Computed values

[vdW-DF-C09] Ru5Rh (10-10) (space group R32), 8.1 Å film: workfunction = 4.4 eV